DFT results

| crystal | space group | system | theory | remark | result |
|---|---|---|---|---|---|
| W2Mo2Si6GeC9 | Pm | close pair | r2SCAN+SOC | - | density of states within about 0.4 eV of the Fermi level 0.348 states/eV per atom |
| SrRhIrGe2 | I-4m2 | - | DFT (r2SCAN) | - | density of states within about 0.4 eV of the Fermi level 0.283 states/eV per atom |
| Zr3GaO | Cmcm | neutral zirconium-site vacancy (14-fold site), 30-atom cell | DFT (r2SCAN) | - | density of states within about 0.4 eV of the Fermi level 0.524 states/eV per atom |
| Sr2Ga3 | C2/c | germanium on the gallium site (site 3 of 3), 1 in 18 | HSE12s | - | density of states within about 0.4 eV of the Fermi level 0.450 states/eV per atom |
| La5AgPb3 | P63/mcm | - | HSEsol | - | density of states within about 0.4 eV of the Fermi level 0.725 states/eV per atom |
| NbV4Fe5 | P4/mmm | cobalt on the iron site (14-fold site), 1 in 20 | DFT-PBEsol | - | density of states within about 0.4 eV of the Fermi level 1.107 states/eV per atom; spin polarisation near the Fermi level 28.69 %; net spin moment of the cell 7.405 μB; largest spin moment on one atom 1.162 μB |
| Ta2V3W | R-3m | - | r2SCAN+D3(BJ)-ATM | - | density of states within about 0.4 eV of the Fermi level 0.683 states/eV per atom |
| Y3NiAl3Ge2 | P31m | - | M06-SX | - | density of states within about 0.4 eV of the Fermi level 0.297 states/eV per atom |
| Zr3O | R-3c | sulfur on the oxygen site, 1 in 8 | MS0 | - | density of states within about 0.4 eV of the Fermi level 0.573 states/eV per atom |
| CaMg4Pd2 | P42/mnm | tin on the magnesium site, 1 in 16 | SG4 | - | density of states within about 0.4 eV of the Fermi level 0.412 states/eV per atom |
| Zr8C4O | P-4m2 | neutral O interstitial, 26-atom cell | HSE12s | - | density of states within about 0.4 eV of the Fermi level 0.411 states/eV per atom |
| Zr7Te | Fm-3m | phosphorus on the tellurium site, 1 in 4 | DFT-PBEsol | - | density of states within about 0.4 eV of the Fermi level 1.146 states/eV per atom |
| Nb2Mo2AlC3 | P63/mmc | W substituting for Mo, 6.25% W | HSEsol | - | density of states within about 0.4 eV of the Fermi level 0.350 states/eV per atom |
| Y2Co3ZnGe4 | C222 | - | DFT (r2SCAN) | - | density of states within about 0.4 eV of the Fermi level 0.571 states/eV per atom; spin polarisation near the Fermi level -10.78 %; largest spin moment on one atom 1.598 μB |
| Ba2Sr6Mg | Immm | - | OFR2 | - | density of states within about 0.4 eV of the Fermi level 1.294 states/eV per atom |
| La2AsTe | Pmmn | - | hybrid DFT (HSE06) | - | density of states within about 0.4 eV of the Fermi level 0.319 states/eV per atom; shear modulus (Hill average) 35.51 GPa; Young's modulus (Hill average) 89.71 GPa; Poisson's ratio (Hill average) 0.263; longitudinal speed of sound in a polycrystal 4.185 km/s; transverse speed of sound in a polycrystal 2.372 km/s |
| Sr2Ag4GaSn3 | C222 | antimony on the tin site (4-fold site), 1 in 9 | hybrid DFT (HSE06) | - | density of states within about 0.4 eV of the Fermi level 0.382 states/eV per atom |
| HfPt6Cu | P4/mmm | neutral copper on the platinum site (next to 4 Hf and 8 Pt), 32-atom cell | BEEF-vdW | - | density of states within about 0.4 eV of the Fermi level 0.756 states/eV per atom |
| Zr3Fe2Si3 | Cmcm | tin on the silicon site (next to 2 Fe and 7 Zr), 1 in 18 | hybrid DFT (HSE06) | - | density of states within about 0.4 eV of the Fermi level 0.510 states/eV per atom |
| MgAg5Zn | P4/mmm | neutral silver-site vacancy (12-fold site), 28-atom cell | HSE12 | - | density of states within about 0.4 eV of the Fermi level 0.269 states/eV per atom |
| YFe2BSi | I4mm | neutral boron-site vacancy, 25-atom cell | HSE12s | - | density of states within about 0.4 eV of the Fermi level 0.340 states/eV per atom; spin polarisation near the Fermi level -15.52 %; net spin moment of the cell 30.41 μB; largest spin moment on one atom 3.414 μB |
| Sc3SnO | Pm-3m | hydrogen on the oxygen site, 1 in 8 | DFT (LDA) | - | density of states within about 0.4 eV of the Fermi level 0.821 states/eV per atom |
| PtCu3 | Pm-3m | Sb substituting for Cu, 1 in 24 | hybrid DFT (HSE06) | - | density of states within about 0.4 eV of the Fermi level 0.192 states/eV per atom |
| Zr2Fe8SiGe3 | Amm2 | - | HISS | doubtful: the cell isn't fully relaxed | density of states within about 0.4 eV of the Fermi level 0.264 states/eV per atom; spin polarisation near the Fermi level -38.44 %; largest spin moment on one atom 3.179 μB; energy of mixing from ZrFe4Si2 and ZrFe4Ge2 in the P42/mnm structure -32.12 meV/atom |